Q: What does HSE06 give for a neutral v_{V} center in barium metavanadate (No. 12) (27-atom cell, from the pure elements) (remark: doubtful: it includes the strain energy of another functional's geometry)?
A: The defect formation energy is 11.99 eV.

Task: estimate the LDA result for Pb2MgGeSe2S2 (No. 5) (remark: doubtful: it includes the strain energy of another functional's geometry).
Answer: energy of formation -0.65 eV per atom

Task: estimate the PBEsol result for a thin (110)-oriented layer of WIr2Al (about 10 Å thick, with Ag for the outermost Al).
Answer: mean distance to the nearest neighbour 2.597 Å, height between the outermost atoms 9.030 Å and distance from a replaced site to the nearest atom of the rest of the film 2.801 Å

Task: estimate the r²SCAN result for a Fe_{Ti} center in Ti2InN MAX phase (1 in 16).
Answer: substitution energy 2.57 eV

Q: What does HSE06 give for a neutral V_{Au} center (site 3 of 3) in Ca2MgAu4Ga3 (No. 115) (30-atom cell, from the pure elements) (remark: doubtful: it includes the strain energy of another functional's geometry)?
A: The defect formation energy is 1.52 eV.

Q: What does PBEsol give for the (10-10) surface of Zr3NiCu2Al3 (No. 189) (16.9 Å film)?
A: The density of states within about 0.2 eV of the Fermi level is 0.688 states/eV per atom.

Q: What does r²SCAN give for a neutral Li interstitial in CaB2H8 (P42/m) (44-atom cell)?
A: The calculated widest gap near the Fermi level is 5.421 eV and the calculated gap between filled and empty levels is 0.000 eV.

Task: estimate the LDA result for the (110) surface of quaternary Heusler MnRhCoSn (No. 216) (8.6 Å film) (remark: doubtful: it includes the strain energy of another functional's geometry).
Answer: surface energy 2.05 J/m²